First-principles data

cubic In2O3, B interstitial (B_i), charge state +3
functional: DFT (PBEsol)
distance from B to O (the 2 nearest O): 1.48 Å
stretching force constant between B and O (the 2 nearest O): 11.1 eV/Å²
distance from B to O (the 3rd to 4th nearest O): 1.51 Å
stretching force constant between B and O (the 3rd to 4th nearest O): 7.5 eV/Å²
distance from B to In (the nearest In): 2.65 Å
stretching force constant between B and In (the nearest In): 5.1 eV/Å²